First-principles data

Experimentally, InS (Pnnm) has a formation enthalpy of -33 kcal/mol (298 K). DFT (PBE) predicts that orthorhombic InS (Pnnm, No. 58) has an E_f of -0.50 eV per atom.